Simulation summary

With r²SCAN, we obtain for the Σ39 (111) twist grain boundary in fcc Rh (remark: not checked against measurements) a work of separation of 3.86 J/m².
With r²SCAN, we obtain for (20-21)[1-210] STGB in hcp Re (remark: not checked against measurements) a work of separation of 5.87 J/m².
Calculations on the Σ9 (114)[1-10] symmetric tilt grain boundary in diamond-cubic Si with GGA-PBEsol (remark: not checked against measurements; a lower structure may exist; may depend on the cell's size) yield a work of separation of 2.61 J/m².
With r²SCAN, we obtain for the Σ39 (111) twist grain boundary in fcc Al (remark: not checked against measurements) a work of separation of 1.52 J/m².
Calculations on the Σ5 (110)/(7-10)[001] asymmetric tilt grain boundary in bcc W with GGA-PBEsol (remark: not checked against measurements) yield a work of separation of 5.12 J/m².
Calculations on the bcc Mo(110)/Si (3.6 atoms/nm²)/bcc Mo(110) interface (lower layer first, close-packed rows parallel) with RPBE (remark: the same calculation in r2SCAN missed its lab check; an idealized interface; the parted faces rebuild) yield a work of separation (at the weakest cut) of 4.71 J/m².
Calculations on the Σ57 STGB with boundary plane (774) and tilt axis [1-10] in bcc tantalum with r²SCAN (remark: not checked against measurements) yield a work of separation of 4.29 J/m².
With r²SCAN, we obtain for the Σ61 (954)[-111] symmetric tilt grain boundary in fcc Cu (remark: not checked against measurements; a lower structure may exist) a work of separation of 2.77 J/m².